Formula & Symmetry & Case & Functional & Average nearest-neighbor outward relaxation at the defect site [Å] & Maximum atomic displacement in the host lattice [Å] \\
\hline
TaMo3N4 & P-6m2 & neutral Mo vacancy (site 2 of 2), 32-atom cell & DFT (PBEsol) & 0.021 & 0.096 \\
rubidium zinc arsenide RbZn$_4$As$_3$ & #123 & neutral arsenic-site vacancy (8-fold site), 32-atom host supercell & DFT (PBEsol) & -0.251 & 0.270 \\
ordered AlP$_{0.25}$As$_{0.5}$Sb$_{0.25}$ & #25 & neutral phosphorus-site vacancy, 32-atom host supercell & DFT (PBEsol) & -0.217 & 0.431 \\
ordered Hf$_{0.25}$Ti$_{0.75}$N & #65 & neutral hafnium-on-titanium antisite defect (site 1 of 2), 32-atom host supercell & DFT (PBEsol) & 0.033 & 0.039 \\
Cu2ZnO4 & Fddd & neutral Cu-on-Zn antisite, 28-atom cell & DFT (PBE) & -0.052 & 0.087 \\
Ce2S2Te & P-3m1 & neutral Te vacancy, 30-atom cell & DFT (PBE) & 0.231 & 0.250 \\
cadmium telluride CdTe & #119 & neutral cadmium-site vacancy, +0.75% biaxial strain in the (001) plane, 32-atom supercell & DFT (PBEsol) & -0.287 & 0.287 \\
ordered GeS$_{0.5}$Se$_{0.5}$ & #8 & neutral germanium-site vacancy (site 2 of 2), 36-atom host supercell & DFT (PBEsol) & 0.083 & 0.233 \\
TiNi2Al & Fm-3m & neutral Al-on-Ni antisite, 32-atom cell & DFT (PBEsol) & 0.081 & 0.083 \\
rock-salt ZrC & Fm-3m & neutral C vacancy, 32-atom cell & DFT (PBEsol) & 0.078 & 0.078 \\
TaNbC2 & R-3m & neutral Nb vacancy, 28-atom cell & r2SCAN meta-GGA & 0.038 & 0.116 \\
Zn$_3$SeTe$_2$ & #36 & neutral tellurium-on-selenium antisite defect, 24-atom host supercell & DFT (PBE) & 0.124 & 0.146 \\
V$_{13}$Ni$_3$ intermetallic & #123 & neutral nickel-site vacancy (site 1 of 3), 32-atom host supercell & DFT (PBEsol) & -0.115 & 0.115 \\
KYOS & #25 & neutral yttrium-on-potassium antisite defect, 32-atom host supercell & DFT (PBEsol) & -0.390 & 0.448 \\
hafnium telluride HfTe$_2$ & #164 & neutral tellurium-on-hafnium antisite defect, 27-atom host supercell & PBE+D3(BJ) & 0.085 & 0.104 \\
strontium platinum silver arsenide Sr$_2$PtAgAs$_2$ & #187 & neutral platinum-site vacancy, 24-atom host supercell & DFT (PBEsol) & 0.089 & 0.089 \\
ordered Al$_{0.75}$Ga$_{0.25}$P & #215 & neutral phosphorus-site vacancy, 32-atom host supercell & DFT (PBE) & -0.174 & 0.223 \\
A15 Ta$_3$Sb & - & neutral tantalum-site vacancy, 32-atom host supercell & DFT (PBE) & 0.002 & 0.078 \\
Sc2YInAl2N6 & P1 & neutral In-on-Sc antisite (site 1 of 2), 36-atom cell & DFT (PBE) & 0.070 & 0.134 \\
ordered Mg$_{0.5}$Cd$_{0.5}$Te & #160 & neutral cadmium-on-tellurium antisite defect (next to 1 Cd and 3 Mg), -2% equibiaxial strain in (0001) ∥ cubic {111}, supercell size: 28 atoms & DFT (PBEsol) & -0.040 & 0.406 \\
nickel sulfide NiS & #164 & neutral sulfur-on-nickel antisite defect, 36-atom host supercell & DFT (PBE) & 0.068 & 0.093 \\
lead zirconium titanium oxide Pb$_3$ZrTi$_2$O$_9$ & #8 & neutral lead-on-titanium antisite defect (5-fold site), 30-atom host supercell & DFT (PBEsol) & 0.160 & 0.397 \\
vanadium tantalum selenide VTaSe$_4$ & #187 & neutral selenium-site vacancy (next to 3 V), 24-atom host supercell & PBE+D3(BJ) & 0.272 & 0.721 \\
ferroelectric LiTaO$_3$ & - & neutral tantalum-site vacancy, 40-atom host supercell & DFT (PBE) & 0.272 & 0.851 \\
Ge$_3$Br$_2$I$_4$ & #164 & neutral iodine-site vacancy (site 1 of 2), 36-atom host supercell & rev-vdW-DF2 & -0.192 & 0.255 \\
α-GeTe & - & neutral tellurium-site vacancy, 32-atom host supercell & DFT (PBE) & -0.338 & 0.405 \\
Sc2BiFeO6 & R3 & neutral Bi-on-Sc antisite (site 1 of 2), 40-atom cell & DFT (PBE) & 0.173 & 0.273 \\
SiGe & Cmc21 & neutral Si vacancy, under +2.4% of biaxial strain in the (10-10) plane, 32-atom cell & DFT (PBEsol) & -0.214 & 0.322 \\
CrSi & P213 & neutral Si-on-Cr antisite, 32-atom cell & DFT (PBEsol) & 0.034 & 0.156 \\
barium strontium titanium oxide Ba$_2$SrTi$_3$O$_9$ & #25 & neutral barium-site vacancy, 30-atom host supercell & DFT (PBE) & 0.032 & 0.125 \\
ordered Cd$_{0.5}$Hg$_{0.5}$Te & #160 & neutral mercury-on-tellurium antisite defect (next to 3 Cd and 1 Hg), 28-atom host supercell & DFT (PBE) & 0.052 & 1.334 \\
gold aluminum oxide AuAlO$_2$ & #166 & neutral aluminum-site vacancy, 28-atom host supercell & DFT (PBEsol) & 0.213 & 0.214 \\